Computed values

* solid C16H41N3Si3 (SMILES CC(C)N=C(N(C(C)C)[Si](C)(C)C)N([Si](C)(C)C)[Si](C)(C)C), molecular crystal, space group P-1, 2 formula units per primitive cell: rev-vdW-DF2 (remark: this method missed its lab check on differences between like compounds; probably too high, as the crystal has no thermal expansion or disorder) subl. entropy (298 K, 1 bar) 220 J/(mol K)
* solid Cr(C11H14)(CO)3 (C11H14 has SMILES CC1Cc2ccccc2C1C), P212121 molecular crystal, primitive cell of 4 formula units: rev-vdW-DF2 (remark: this method missed its lab check on differences between like compounds; probably too high, as the crystal has no thermal expansion or disorder) subl. entropy (298 K, 1 bar) 225 J/(mol K)
* solid Re(C5HMe4)O3 (C5HMe4 has SMILES Cc1c(C)c(C)[cH-]c1C), molecular crystal, space group P21/c: rev-vdW-DF2 (remark: this method missed its lab check on differences between like compounds; probably too high, as the crystal has no thermal expansion or disorder) subl. entropy (298 K, 1 bar) 220 J/(mol K)
* sublimation 1/2 Ga2(C5H9O2)2(C4H9)4(s) → GaC13H27O2(g) (C5H9O2 has SMILES [O-]CC1CCCO1, C4H9 has SMILES [CH2-]C(C)C), molecular crystal, P-1, Z = 1 per primitive cell, hypothetical packing taken from the Al analogue: rev-vdW-DF2 (remark: this method missed its lab check on differences between like compounds; probably too high, as the crystal has no thermal expansion or disorder) subl. entropy (298 K, 1 bar) 241 J/(mol K)
* solid Rh(C6H8)(C5H4Me) (C6H8 has SMILES C1=CCCC=C1), hypothetical molecular crystal built by substitution into the Ir analogue's structure, P21/c, 4 f.u. per primitive cell: rev-vdW-DF2 (remark: this method missed its lab check on differences between like compounds; probably too high, as the crystal has no thermal expansion or disorder) subl. entropy (298 K, 1 bar) 222 J/(mol K)
* solid Cr(C6H5F)(CO)3 (C6H5F has SMILES Fc1ccccc1), P21/c molecular crystal with 4 formula units in the primitive unit cell: rev-vdW-DF2 (remark: this method missed its lab check on differences between like compounds; probably too high, as the crystal has no thermal expansion or disorder) subl. entropy (298 K, 1 bar) 212 J/(mol K)
* solid W(C5H4tBu)2H2, molecular crystal, space group P-1, 2 formula units per primitive cell, hypothetical packing copied from the Mo analogue: rev-vdW-DF2 (remark: this method missed its lab check on differences between like compounds; probably too high, as the crystal has no thermal expansion or disorder) subl. entropy (298 K, 1 bar) 231 J/(mol K)
* the sublimation 1/2 In2(C4H11OSi)2(CH2SiMe3)4(s) → InC12H33OSi3(g) (C4H11OSi has SMILES C[Si](C)(C)C[O-], CH2SiMe3 has SMILES C[Si](C)(C)[CH2-]), molecular crystal, space group P-1, 2 formula units per primitive cell, hypothetical packing copied from the Ga analogue: rev-vdW-DF2 (remark: this method missed its lab check on differences between like compounds; probably too high, as the crystal has no thermal expansion or disorder; a very soft mode may overstate the entropy and pressure) subl. entropy (298 K, 1 bar) 275 J/(mol K)